Computed values

CdSn<sub>2</sub>As<sub>2</sub> (cadmium tin arsenide) (space group R-3m, no. 166); HSE06; energy of formation: -0.07 eV/atom
BeScAlSe<sub>4</sub> (beryllium scandium aluminum selenide) (space group I-4, no. 82); BEEF-vdW; energy of formation: -1.02 eV/atom
RbCuZnSe<sub>2</sub> (rubidium copper zinc selenide) (space group Cmme, no. 67); HSE06; energy of formation: -0.85 eV/atom
SnZnSeTe (space group P6<sub>3</sub>mc, no. 186); MS1 (remark: doubtful: it includes the strain energy of another functional's geometry); energy of formation: -0.32 eV/atom
intermetallic YTaGa (space group P4/nmm, no. 129); SevenNet-l3i5 (machine-learned potential); energy of formation: -0.25 eV/atom
Na<sub>4</sub>BaSr<sub>3</sub>As<sub>4</sub> (sodium barium strontium arsenide) (space group P-43m, no. 215); HSE06; energy of formation: -0.96 eV/atom
Mg<sub>6</sub>HfO<sub>8</sub> (magnesium hafnium oxide) (space group Fm-3m, no. 225); MACE-MPA-0 (machine-learned potential); energy of formation: -2.89 eV/atom
TaVGe<sub>2</sub>Si<sub>2</sub> (space group Amm2, no. 38); HSE06 (remark: doubtful: it includes the strain energy of another functional's geometry); energy of formation: -0.25 eV/atom
Hf<sub>2</sub>Sn<sub>2</sub>Te<sub>5</sub>S<sub>3</sub> (space group P1, no. 1); PET-OMat-S (machine-learned potential) (remark: doubtful: it includes the strain energy of another functional's geometry); energy of formation: -0.62 eV/atom
Na<sub>2</sub>LiVS<sub>2</sub>Se<sub>2</sub> (space group P2, no. 3); vdW-DF2; energy of formation: -1.16 eV/atom
Mg<sub>3</sub>Zn<sub>2</sub>HgS<sub>6</sub> (magnesium zinc mercury sulfide) (space group P3m1, no. 156); HSE06; energy of formation: -1.14 eV/atom
Al2Au2STeSe2 (space group C2, monoclinic); r2SCAN; energy of formation: -0.56 eV/atom
Ba4AgAu3As2P2 (space group Imm2); r2SCAN; energy of formation: -1.02 eV/atom
La2IrTe (space group R-3m); HSE06; energy of formation: -1.29 eV/atom
HgGePAs (space group I2<sub>1</sub>2<sub>1</sub>2<sub>1</sub>, no. 24); r2SCAN+SOC (remark: doubtful: it includes the strain energy of another functional's geometry); energy of formation: -0.03 eV/atom
SrLa<sub>2</sub>O<sub>4</sub> (strontium lanthanum oxide) (space group Fd-3m, no. 227); r2SCAN+rVV10; energy of formation: -3.44 eV/atom
SrAg<sub>2</sub>S<sub>2</sub> (strontium silver sulfide) (space group I4/mmm, no. 139); PBEsol; energy of formation: -0.83 eV/atom
BaSiSe<sub>3</sub> (space group C2/m, no. 12); MACE-MPA-0 (machine-learned potential); energy of formation: -1.13 eV/atom
Sc<sub>6</sub>BCSn<sub>2</sub> (space group Fm-3m, no. 225); LDA; energy of formation: -0.78 eV/atom
SrZnO2 (space group R-3m); RPA@r2SCAN; energy of formation: -2.19 eV/atom
potassium hydrogen fluoride (KHF<sub>2</sub>) (space group R-3m, no. 166); WC; energy of formation: -2.31 eV/atom; vs measured: KHF2 (I4/mcm): formation enthalpy -927.7 kJ/mol (298.15 K)
In<sub>3</sub>GaAs<sub>3</sub>Sb (space group Pm, no. 6); WC (remark: doubtful: it includes the strain energy of another functional's geometry); energy of formation: -0.15 eV/atom
SrZnC<sub>2</sub>N<sub>4</sub> (space group Cmcm, no. 63); LAK (remark: doubtful: it includes the strain energy of another functional's geometry); energy of formation: -0.69 eV/atom
PdAgN<sub>2</sub> (palladium silver nitride) (space group P6<sub>3</sub>/mmc, no. 194); r2SCAN; energy of formation: 1.00 eV/atom